First-principles data

Crystal & Case & Method & Remark & Result \\
\hline
wurtzite AlN with 12.5% Ca and 12.5% Zr on the cation sublattice & zero stress, single Al$_{36}$Ca$_6$Zr$_6$N$_{48}$ SQS, lowest-energy unconstrained switching path found, 48 f.u. reversed & HSE06 on r²SCAN+rVV10 geometries & not checked against measurements & barrier height for polarization switching 50.4 meV per formula unit \\
amorphous In-Ga-Zn-O (In:Ga:Zn = 1:4:1) & Ga atom (bonded to 4 O; 3.72 Å from the defect) at an O vacancy holding one H (charge +1; as H on metal; the missing O was bonded to 3 Ga; nearest metals Ga at 1.8 Å, Ga at 2.0 Å, Ga at 2.2 Å, Ga at 3.1 Å and Zn at 3.1 Å) & DFT-r2SCAN & not checked against measurements; a learned potential made the glass; without the cell's charged background, about 0.2 eV higher per unit of positive charge; with the core hole its sign may differ & Ga 1s XPS binding energy shift (initial-state approximation) referenced to the mean of all Ga sites in the defect-free film -0.04 eV; ΔE$_B$(Ga 1s, initial state) with respect to the same site in the defect-free cell 0.02 eV \\
gas-phase reaction Al(CH2CHCH2)I2 → AlI + CH2CHCH2I & - & transition-state theory on r²SCAN-D4//PBE0-D3(BJ) with Lindemann falloff & the same calculation in ωB97M-V missed its lab check on main-group rates; the saddle lies below the separated products; a bond opens before this saddle, over an unknown barrier & decadic logarithm of the maximum rate coefficient in s⁻¹ at 300 °C in 100 Pa of N$_2$ -8.5 \\
sapphire (aluminum oxide) & Zr$_\text{Al}$, charge +1, atom: Al with 6 O at 1.81 to 2.01 Å, 2.9 Å from the defect & r²SCAN ΔSCF & such values missed their lab check, which had only other elements & E$_B$(Al 2p) − E$_B$(Al 2p, perfect crystal) 0.48 eV; initial-state component of the aluminum 2p XPS chemical shift, referenced to the defect-free host 0.51 eV; core-hole screening component of the aluminum 2p XPS chemical shift vs. the defect-free crystal -0.03 eV \\